Simulation summary

According to r²SCAN, cubic ordered Mg₀.₇₅Zn₀.₂₅O (Pm-3m) has an E_f of -2.67 eV per atom.

At the r2SCAN+rVV10 level, an orthorhombic Pb₂SnSe₃(1 0 0) slab (Immm) (t_film = 8.5 Å) shows a CBM depth below vacuum of 3.52 eV.

According to GGA-PBEsol, rhombohedral Mg₆P₃BrCl₂ (R32) (remark: doubtful) has a static dielectric constant κ of 10.7.

At the PW91 level, a WC-type NbN(11-20) slab (t_film = 14.8 Å) (remark: doubtful: it includes the strain energy of another functional's geometry) shows a surface energy γ of 2.85 J/m².

At the GGA-PBEsol level, a boron-on-silicon substitution in rhombohedral ordered Ge₁.₅Si₁.₅N₄ (R3) (on 1 of 6 sublattice sites) shows a calculated width of the largest electronic gap close to EF of 3.059 eV and a calculated energy gap between occupied and unoccupied states of 0.000 eV.

According to GGA-PBE, Sn5Sb (Cm) has an atomic volume of 28.7 Å3/atom.

According to rSCAN, tetragonal NaLiGaH₂ (I4mm) has an electronic density of states near the Fermi level (within about 0.4 eV) of 0.084 states/eV per atom.

According to GGA-PBEsol, a nitrogen-on-carbon substitution in beta-SiC (doped with 6.25% nitrogen) has a lattice parameter along the a axis of 4.347 Å, an average of the 4 shortest interatomic distances from the doping site of 1.906 Å and a relative variation of the volume per atom of -0.856 %.